Simulation summary

When diamond-cubic Ge [Fd-3m] is calculated with a search for surface states (r²SCAN) (remark: may differ on a face or cut of like energy), the theoretical band gap narrowing due to unoccupied surface states is 0.27 eV, the theoretical extension of filled surface states into the gap from the valence band edge is 0.00 eV and the theoretical energy range of the band gap covered by surface states is 0.27 eV.